| Formula | Symmetry | Functional | Volume [Å³/atom] |
|---|---|---|---|
| tetragonal BaVNiAs₂ | I-4m2 | DFT-PBEsol | 20.3 |
| rhombohedral PtAgCu₂ | R-3m | DFT (r2SCAN) | 14.0 |
| tetragonal Pr₂S₂Te | I4/mmm | SevenNet-l3i5 (machine-learned potential) | 29.0 |
| orthorhombic TaWMo | Fmm2 | MACE-MPA-0 (machine-learned potential) | 16.6 |